Calculated properties

Q: What does r2SCAN give for Sc6Se5 [R3m]?
A: The volume is 21.3 Å³/atom.

Task: estimate the r2SCAN+rVV10 result for BaSrCeBiO6 [P-1].
Answer: volume 16.2 Å³/atom

Q: What does r2SCAN give for copper germanium telluride [Imm2]?
A: The volume is 27.1 Å³/atom.

Q: What does r2SCAN give for HgTh2N2 [I4/mmm]?
A: The volume is 21.7 Å³/atom.